formula  space group  theory  result
barium silver selenide BaAg6Se4  P-6m2  r2SCAN  interband part of Im ε(ω) at a photon energy of 3 eV 8.8; interband part of Im ε(ω) at a photon energy of 5 eV 9.6
Zr3Sn  Pmmn  r2SCAN  (ρλ)_max (worst transport axis) 22.1 ×10⁻¹⁶ Ω m²